{"formula": "AgHfSc(100) surface", "sg": "Pnma", "case": "9.5 Å thick film", "xc": "WC", "average DOS within approximately ±0.2 eV of the Fermi level [states/eV per atom]": 1.184}
{"formula": "AgHf(001) surface", "sg": "P4/nmm", "case": "13.1 Å thick film", "xc": "GAM", "average DOS within approximately ±0.2 eV of the Fermi level [states/eV per atom]": 1.254}
{"formula": "Zr2TiMoSe8", "sg": "C2/m", "case": "sheet, 2 layers", "xc": "rVV10", "average DOS within approximately ±0.2 eV of the Fermi level [states/eV per atom]": 0.554}
{"formula": "Zr2IrZn", "sg": "P21/m", "xc": "PBEsol", "average DOS within approximately ±0.2 eV of the Fermi level [states/eV per atom]": 0.510}